Simulation summary

## gaseous InH2Cl, name: chlorodihydridoindium
ωB97X-D3(BJ) results
In–H interatomic distance (central atom to ligand): 1.700 Å
In–Cl interatomic distance: 2.334 Å
Cl–In–H angle: 113 °
H–In–H angle: 134 °

## gaseous [InHMe2]2
PBE0-D3(BJ) results
In-H bond distance, center to ligand: 1.956 Å
In-C bond distance, center to ligand: 2.149 Å
q(In) of the central atom, IAO: 0.79 e
q(In) of the central atom from Bader analysis: 1.20 e
through-space distance between the two central atoms: 2.965 Å

## gaseous [InH2(NMe2)]2
PBE0-D3(BJ) results
In-H bond distance, center to ligand: 1.723 Å
In-N bond distance, center to ligand: 2.230 Å
q(In) of the central atom, IAO: 0.64 e
q(In) of the central atom from Bader analysis: 1.28 e
through-space distance between the two central atoms: 3.261 Å

## gaseous InH2(NEtMe)⁻, doublet, anion of: (ethylmethylamido)dihydridoindium
ωB97X-D3(BJ) results
In–H interatomic distance (central atom to ligand): 1.785 Å
In–N interatomic distance: 2.146 Å
H–In–H angle: 113 °
smallest H–In–N bond angle: 103 °
largest H–In–N bond angle: 110 °